DFT results

r²SCAN+rVV10 predicts that a surface Ru atom (bonded to 9 Ru, and to N and Zr of the adsorbate; 0.2 Å above the adsorbate-free surface's top heavy atom; one of 2 alike) beside intact adsorbed Zr(NEtMe)4 on bare Ru(0001) (coverage 0.63 per nm²) has a shortest bond length Ru-Ru of 2.64 Å, a longest bond length Ru-Ru of 2.89 Å, a bond length Ru-N (to the adsorbate) of 2.24 Å and a bond length Ru-Zr (to the adsorbate) of 2.83 Å.